## vacuum-separated ZrO<sub>2</sub> (100) slab containing 7 cation planes and constructed from the antipolar orthorhombic structure (space group Pbca), indexed on a 10.1 × 5.3 × 5.1 Å cell, bare
r2SCAN+rVV10 results
remark: not checked against measurements
layer-averaged cation Bader charge (cation layer 7, numbered from the side with the higher vacuum level): 2.58 e

## isolated slab with 12 metal-atom layers built from bulk ferroelectric Pca21 HfO<sub>2</sub> in the (011) orientation, polar axis c, with 1 × (OH⁻ added on the positive face and H⁺ added on the negative face) per 37 Å² cell
r2SCAN+rVV10 results
remark: not checked against measurements
average cation Bader charge in cation layer 7 (counted from the positive polar surface): 2.66 e
average cation Bader charge in cation layer 8 (counted from the positive polar surface): 2.66 e
average cation Bader charge in cation layer 9 (counted from the positive polar surface): 2.66 e
average cation Bader charge in cation layer 10 (counted from the positive polar surface): 2.66 e
average cation Bader charge in cation layer 11 (counted from the positive polar surface): 2.67 e
average cation Bader charge in cation layer 12 (counted from the positive polar surface): 2.61 e

## isolated slab with 8 metal-atom layers built from bulk ferroelectric Pca21 Hf<sub>0.5</sub>Zr<sub>0.5</sub>O<sub>2</sub> in the (101) orientation, polar axis c, Hf and Zr in alternate planes, at -1.5% biaxial strain, with 1 × (OH⁻ added on the positive face and H⁺ added on the negative face) per 36 Å² cell
r2SCAN+rVV10 results
remark: not checked against measurements
average cation Bader charge in cation layer 7 (counted from the positive polar surface): 2.66 e
average cation Bader charge in cation layer 8 (counted from the positive polar surface): 2.60 e